Simulation summary

| crystal | case | functional | remark | thermodynamic transition level ε(+1/0) relative to the Si valence band maximum [eV] |
|---|---|---|---|---|
| Si dangling bond (backed by two Si and one O) near the interface of SiO2 on Si(001) (model 3) | in the silicon, 0.8 Å away from interface 2 | HSE | one site in one model; this method failed its lab check | 0.55 |